First-principles data

crystal; symmetry; case; method; remark; result
CsGaH₄; Pnma; (100) surface, d_slab = 4.9 Å; r2SCAN; -; conduction band minimum below the vacuum level 0.91 eV
V₃WCr; C2/m; -; PET-OMat-S (machine-learned potential); -; bulk modulus 209 GPa
Sr2MgPt2Sn3; Cm; (010) surface, 8.8 Å film; PET-OMat-S (machine-learned potential); -; E_surf 0.78 J/m²
MnSnSe₄; C2/m; sheet, layer count 1; LDA; -; magnetic moment per atom 0.46 μB/atom
Sr₂SnO₄; Fddd; -; AM05; -; heat of formation -2.35 eV/atom
VIr₃In₂; P4/mmm; (110) surface, d_slab = 6.2 Å; r2SCAN; -; "average nearest-neighbor distance 2.623 Å; z_max − z_min of the slab's atomic positions 4.894 Å; smallest interatomic separation 2.446 Å"
Y₃Cu₇Zn₂; C2/m; -; vdW-DF3-opt1; -; density of electronic states g(E) within roughly 0.4 eV on either side of the Fermi level 0.580 states/eV per atom
alpha-CsReO₄; -; (001) surface, d_slab = 14.7 Å; r2SCAN; -; "average nearest-neighbor distance 1.964 Å; z_max − z_min of the slab's atomic positions 12.96 Å; smallest interatomic separation 1.738 Å"
Heusler ZrAu₂In; Fm3̄m; Hᵢ (q = 0) center, 32-atom supercell; BLYP; -; density of electronic states g(E) within roughly 0.4 eV on either side of the Fermi level 0.407 states/eV per atom
ZrNi5Al4; P4/mmm; -; r2SCAN; -; "unit-cell edge length a 2.899 Å; c-axis lattice parameter 14.96 Å; theoretical density 6.509 g/cm3; average nearest-neighbor distance 2.498 Å; smallest interatomic separation 2.452 Å"
ZrTeS₄; C2/m; sheet, number of layers: 2; LDA; -; ionization potential 6.15 eV
Mn₂ZnC; P6₃/mmc; (101̄0) surface, d_slab = 12.2 Å; PBEsol; -; E_surf 2.55 J/m²
Zr₈C₅N₃; R3̄m; S_C center (site 2 of 3), 1/10 substitution; SOGGA; doubtful: it includes the strain energy of another functional's geometry; ΔE_sub -0.35 eV
PtPd₂Cu; Cmcm; (001) surface, d_slab = 3.8 Å; EAM (force field); -; E_surf 1.97 J/m²
Lu₂ScAlO₆; C2/m; Zr_Sc center, 1/4 substitution; vdW-DF2; -; "cell spin magnetic moment 0.991 μ_B; largest single-site spin moment (m_max) 0.470 μ_B"
Y₃Zn₂Ag; P3̄m1; -; SCAN; doubtful: it includes the strain energy of another functional's geometry; heat of formation -0.44 eV/atom